DFT results

Calculations on ordered Ge₁.₅Si₁.₅N₄ (C2) with PET-OMAD-S (machine-learned potential) yield a lowest zone-center optical phonon frequency (negative if imaginary) of 176.9 cm⁻¹.